Calculated properties

FeOs in P-6m2 | r2SCAN | volume: 13.0 Å³ per atom
CoPd5Pb3BiSe4 in P1 | r2SCAN | volume: 22.0 Å³ per atom
monoclinic HfW2O6 in P2_1/c | r2SCAN | volume: 11.5 Å³ per atom
monoclinic Mn2WO7 in C2/c | r2SCAN+U+rVV10 | volume: 10.2 Å³ per atom